First-principles data

formula & theory & longest C-C distance [Å] \\
\hline
gaseous cyclo[CH(SiI3)CHCHCHCH] & PBE0-D3(BJ) & 1.48 \\